Computed values

Formula; Space group; Theory; Remark; Result
La2FeGe4; Amm2; DFT-r2SCAN; -; "shear modulus of elasticity 44 GPa; Young modulus 110 GPa"
orthorhombic LaCo2As3; No. 63; r2SCAN+rVV10; the magnetic order is undecided; "site magnetic moment (max.) 0.97 Bohr magnetons; μ_0M 0.19 T; absolute spin polarisation at the Fermi level 34 %; energy of the lowest non-ferromagnetic order relative to the ferromagnetic state 0.0 meV per magnetic atom"